Simulation summary

According to DFT-PBEsol, Cd$_{4}$HgS$_{5}$(100) in No. 44 (8.3 Å thin film) has an electron affinity (EA) of 4.49 eV.

According to DFT (r2SCAN), Se substituting for O (site 3 of 3) in Ta2O5 in Cmmm (1 in 30) has a ΔE$_{sub}$ of 4.82 eV.

According to hybrid DFT (HSE06), Al$_{3}$B$_{2}$P$_{4}$As in No. 8 has a lattice constant a of 12.18 Å, a lattice parameter b of 3.574 Å, a lattice constant c of 8.906 Å, a crystallographic density D$_{x}$ of 2.954 g/cc, an average distance from each atom to its closest neighbor of 2.111 Å and a β (conventional cell) of 119.1 degrees.

According to mBEEF, YZrBi in No. 139 (remark: doubtful: it includes the strain energy of another functional's geometry) has an E$_{f}$ of -0.70 eV per atom.